First-principles data

At the DFT (r2SCAN) level, Ag12Sn2BiAs [I4/mmm] shows an energy of formation of 0.07 eV per atom.
According to hybrid DFT (HSE06), Nb$_3$Mo$_3$Ni$_2$ [P4mm, no. 99] has a bulk modulus of 217 GPa.
According to BEEF-vdW, Ti$_3$NbCo$_4$ [R$\bar{3}$m, no. 166] has a net moment of 0.15 μB per atom.
According to DFT (PBEsol), La$_2$AlTe [R$\bar{3}$m, no. 166] (remark: without LO-TO splitting) has a top optical phonon of 245 cm⁻¹.